Formula, Symmetry, System, Functional, Remark, Result
ordered Sc0.8Al0.2N, R-3m, -, MACE-MPA-0 (machine-learned potential), -, shear modulus (Hill average) 150.7 GPa; Young's modulus (Hill average) 364.4 GPa; elastic constant C11 423.9 GPa; elastic constant C12 117.3 GPa; elastic constant C13 84.64 GPa; elastic constant C33 457.6 GPa
CoZnSiO4, Imma, -, GGA-PBEsol, -, hole mass (harmonic mean over directions) 3.435 m_e; largest spin moment on one atom 2.487 μB
Fe2BiAsO6, R3, spin-paired calculation, GGA-PBEsol, -, lattice constant a 5.326 Å; lattice constant c 13.00 Å; density 7.668 g/cm³; mean distance to the nearest neighbour 1.950 Å
Mn2CoNiGe2, P-6m2, "-1.5% (0001) biaxial strain, out-of-plane dimension fixed", GGA-PBEsol, -, magnetic moment 0.86 μB per atom
PZO (PbZrO3), Amm2, biaxially strained by -1.2% in the (001) plane, HSEsol, -, theoretical band gap 3.60 eV
tantalum arsenide (TaAs), Fm-3m, -, optB88-vdW, -, density of states within about 0.2 eV of the Fermi level 0.845 states/eV per atom; shear modulus (Hill average) 46.69 GPa; Young's modulus (Hill average) 127.0 GPa; energy relative to the I41md structure 534.7 meV/atom; Poisson's ratio (Hill average) 0.360
LaIn3, Pm-3m, -, rSCAN, doubtful, mean Fermi velocity 6.228 10⁵ m/s
CuC6, P6/mmm, -, GGA-PBEsol, -, density of states within about 0.2 eV of the Fermi level 0.236 states/eV per atom